DFT (r2SCAN) gives the lithium indium fluoride LiIn3F6 [No. 225] a nearest neighbours (In–F) of 2.09 Å and a nearest neighbours (Li–F) of 2.10 Å.
DFT (r2SCAN) gives Mg2Ag5 intermetallic [No. 15] a nearest neighbours (Mg–Ag) of 2.83 Å and a nearest neighbours (Ag–Ag) of 2.88 Å.
DFT (r2SCAN) predicts that UMnGa5 intermetallic [No. 123] has a nearest neighbours (Mn–Ga) of 2.55 Å, a nearest neighbours (Ga–Ga) of 2.69 Å and a nearest neighbours (U–Ga) of 3.00 Å.
DFT (r2SCAN) predicts that the francium sodium cadmium fluoride Fr3NaCd2F9 [No. 164] has a nearest neighbours (Cd–F) of 2.16 Å, a nearest neighbours (Na–F) of 2.36 Å and a nearest neighbours (Fr–F) of 3.15 Å.
DFT (r2SCAN) gives Hf6RhGa2 [P-62m] a nearest neighbours (Hf–Rh) of 2.64 Å and a nearest neighbours (Hf–Ga) of 2.91 Å.
r2SCAN+rVV10 gives C22H26F4I2N4O2 [No. 2] a nearest neighbours (C–I) of 2.19 Å.
DFT (r2SCAN) gives PdCrSe4 [Imma] a nearest neighbours (Cr–Se) of 2.50 Å and a nearest neighbours (Pd–Se) of 2.51 Å.
r2SCAN+rVV10 predicts that C9H4BrNS3 [No. 15] has a nearest neighbours (C–H) of 1.08 Å, a nearest neighbours (C–N) of 1.16 Å, a nearest neighbours (C–C) of 1.37 Å, a nearest neighbours (C–S) of 1.69 Å and a nearest neighbours (C–Br) of 1.87 Å.